First-principles data

DD-r²SCAN gives interstitial germanium (Ge_i) diffusion in 3C-SiC (path: the lowest for long-range travel, charge 0) (remark: a rival form or path lies close; not checked against measurements) a ΔP_min, lowest principal value of the transition-state elastic dipole tensor less the orientational average of the ground-state one (P > 0 for expansion) of -21.4 eV, a ΔP2 (ΔP1 ≤ ΔP2 ≤ ΔP3), principal values of the saddle-point elastic dipole minus the orientation-averaged ground-state dipole, positive = expansive of -10.4 eV and a largest eigenvalue of ΔPij = Pij(saddle) − ⟨Pij(ground state)⟩ averaged over orientations (positive for lattice expansion) of 10.6 eV. HSE06 gives interstitial chromium (Cr_i) diffusion in monoclinic HfZrO4 (Pc) (an ordered alloy, path: the lowest for long-range travel along one line, charge 0) (remark: a change of spin could lower the barrier; a rival form or path lies close; the supercell may bias an open shell's anisotropy; not checked against measurements) a ΔP_min, lowest principal value of the transition-state elastic dipole tensor less the orientational average of the ground-state one (P > 0 for expansion) of -1.7 eV, a ΔP2 (ΔP1 ≤ ΔP2 ≤ ΔP3), principal values of the saddle-point elastic dipole minus the orientation-averaged ground-state dipole, positive = expansive of 7.4 eV and a largest eigenvalue of ΔPij = Pij(saddle) − ⟨Pij(ground state)⟩ averaged over orientations (positive for lattice expansion) of 22.9 eV. HSE06 predicts that vacancy-assisted diffusion of substitutional chlorine on oxygen sites in m-ZrO2 (path: the lowest for long-range travel within one plane, charge +3) (remark: a rival form or path lies close; not checked against measurements) has a ΔP_min, lowest principal value of the transition-state elastic dipole tensor less the orientational average of the ground-state one (P > 0 for expansion) of -14.1 eV, a ΔP2 (ΔP1 ≤ ΔP2 ≤ ΔP3), principal values of the saddle-point elastic dipole minus the orientation-averaged ground-state dipole, positive = expansive of -4.7 eV and a largest eigenvalue of ΔPij = Pij(saddle) − ⟨Pij(ground state)⟩ averaged over orientations (positive for lattice expansion) of 13.2 eV. PBEsol gives vacancy-assisted diffusion of substitutional silicon on tantalum sites in cubic Ta (Im-3m) (path: the lowest for long-range travel) (remark: a rival form or path lies close; this method missed its lab check) a ΔP_min, lowest principal value of the transition-state elastic dipole tensor less the orientational average of the ground-state one (P > 0 for expansion) of -3.6 eV, a ΔP2 (ΔP1 ≤ ΔP2 ≤ ΔP3), principal values of the saddle-point elastic dipole minus the orientation-averaged ground-state dipole, positive = expansive of 2.4 eV and a largest eigenvalue of ΔPij = Pij(saddle) − ⟨Pij(ground state)⟩ averaged over orientations (positive for lattice expansion) of 3.3 eV.